Calculations on Ga6NP5 (space group P3m1) (-0.5% biaxial strain in the (0001) plane) with PBEsol yield an energy difference ΔE with respect to the unstrained lattice of 0.762 meV/atom and a mean in-plane stress σ∥ (positive = tensile) of -1.020 GPa.
Calculations on the Nb-Os compound NbOs3 (space group Pm-3m, cubic) with PBEsol+D3(BJ) yield an atomic volume of 14.4 A^3/atom.
Calculations on the nickel aluminum germanide Ni5Al4Ge (space group P4/mmm, tetragonal) with MS-B86bl yield a density of states N(E) averaged over approximately EF ± 0.2 eV of 0.393 states/eV per atom.
Calculations on the Co-Ga-Al compound Co6GaAl5 (space group Cmmm, orthorhombic) with PBEsol yield a ΔHf of -0.57 eV per atom.